Computed values

Formula	Space group	Case	Theory	Remark	Ionization energy [eV]
Sn₂PtS₄Se₂	Cm	2D sheet, 1 layer	rev-vdW-DF2	doubtful	6.26